Computed values

Formula; Case; Method; Remark; C_Q(¹⁷O) [MHz]; EFG tensor asymmetry
a-InGaZnO4 obtained at a quenching rate of 270 K ps⁻¹; "O atom (neighbours In at 2.03 Å (which has 5 O), In at 2.04 Å (5 O), In at 2.36 Å (6 O); 3.99 Å from the defect) at an O vacancy (charge 0; the missing O was bonded to 1 In, 1 Ga and 2 Zn; nearest metals In at 1.6 Å, Zn at 1.8 Å, Ga at 2.3 Å, Zn at 2.8 Å and Ga at 3.4 Å)"; LAK on r2SCAN geometries; "such values missed their lab check; a learned potential made the glass"; 3.61; 0.35